r2SCAN+rVV10 run on TlCdBrCl2 (space group Cmcm) finished: mean Bader basin volume (Tl) = 30.8 Å³, mean Bader basin volume (Cd) = 17.2 Å³, mean Bader basin volume (Br) = 33.3 Å³, mean Bader basin volume (Cl) = 31.4 Å³
DFT-r2SCAN run on BaInRhZn₂ (space group P4/mmm) finished: electrons per atom (filled shells, Ba 5p) = 6.0, band centre from the Fermi level (filled shells, Ba 5p) = -14.29 eV, electrons per atom (filled shells, Rh 4d) = 8.7, band centre from the Fermi level (filled shells, Rh 4d) = -2.60 eV, electrons per atom (filled shells, Zn 3d) = 10, band centre from the Fermi level (filled shells, Zn 3d) = -7.10 eV
DFT-HSE06 run on Na5AtBr4 (space group C2/m) finished: calculated band gap = 3.85 eV
DFT-r2SCAN run on Ba3Au2Zn3 (space group Cmcm) finished: interband ε2 (3 eV) = 4.7, interband ε2 (5 eV) = 4.8
DFT-r2SCAN run on B₂HfRh₅Sc₂ (space group P4/mbm) finished: unscreened plasma energy of free electrons = 3.50 eV, least unscreened plasma energy over polarisations = 1.40 eV, lowest plasmon = 13.88 eV, sunlight absorbed by an opaque piece = 46 %, daylight through a 10 nm film = 31 %, width of hyperbolic range = 0.00 eV
DFT-HSE06 run on Mn₃O₁₄P₄Zn (space group P2₁/c) finished: sizes of the largest moments within atomic spheres (Mn) = 4.25 μB
DFT-r2SCAN run on CGeMn₃ (space group Pm3̄m) finished: mean Bader charge (Mn) = 0.81 e, mean Bader charge (Ge) = -0.75 e, mean Bader charge (C) = -1.68 e
DFT-r2SCAN run on CHfZr (space group P3m1) (remark: metallic, and in good metals electrons carry most of the heat) finished: electronic thermal conductivity by Wiedemann Franz at 300 K = 29 W/(m K), bulk over shear modulus = 2.31, longitudinal sound speed = 4.82 km/s, transverse sound speed = 2.53 km/s, mean sound speed = 2.83 km/s, Debye temperature = 328 K, minimum lattice thermal conductivity = 0.83 W/(m K)
DFT-r2SCAN run on GeMn₃Pd₄ (space group I4/mmm) finished: colour CIELAB (L*) = 79, colour CIELAB (a*) = 2, colour CIELAB (b*) = -1, colour CIELAB (C*) = 2
r2SCAN+rVV10 shifted to the HSE06 gap run on CsF·2H₂O (space group Pmc2₁) finished: onset of direct absorption at 1 per μm = 7.53 eV, calculated onset above band gap = 0.40 eV, onset of direct absorption at 10 per μm = 8.76 eV, direct absorption at 589 nm = 0.00 per μm, efficiency of an ideal solar cell 0.5 μm thick by direct absorption = 0.0 %
r2SCAN+rVV10 run on C₃H₉Cl₃N₂Si (space group P2₁/c) finished: mean Bader basin volume (N) = 11.2 Å³, mean Bader basin volume (H) = 6.7 Å³, mean Bader basin volume (Si) = 4.0 Å³, mean Bader basin volume (C) = 9.2 Å³, mean Bader basin volume (Cl) = 32.4 Å³
r2SCAN+rVV10 run on LiSn2SbTe4 (space group P2/m) finished: mean Bader basin volume (Li) = 4.2 Å³, mean Bader basin volume (Sn) = 25.0 Å³, mean Bader basin volume (Sb) = 26.1 Å³, mean Bader basin volume (Te) = 39.2 Å³
DFT-r2SCAN run on Ca₂Cu₃IrSn₄ (space group P4̄m2) finished: colour CIELAB (L*) = 78, colour CIELAB (a*) = 8, colour CIELAB (b*) = 8, colour CIELAB (C*) = 11
DFT-r2SCAN run on Ga₂Gd₃InMg₃ (space group P6̄2m) finished: electrons per atom (filled shells, In 5p) = 3.3, band centre from the Fermi level (filled shells, In 5p) = -2.21 eV, electrons per atom (filled shells, Ga 4s) = 1.3, band centre from the Fermi level (filled shells, Ga 4s) = -6.25 eV, electrons per atom (filled shells, Ga 4p) = 2.9, band centre from the Fermi level (filled shells, Ga 4p) = -1.66 eV
DFT-r2SCAN run on AgAl₂Y (space group R3̄m) finished: elastic constant (C11) = 161 GPa, elastic constant (C12) = 53.4 GPa, elastic constant (C13) = 54.1 GPa, elastic constant (C33) = 177 GPa, elastic constant (C44) = 51.0 GPa, elastic constant (C14) = -6.0 GPa
DFT-r2SCAN run on CaMgZn (space group Pbcm) finished: permittivity at 633 nm (ε1) = -16, permittivity at 633 nm (ε2) = 11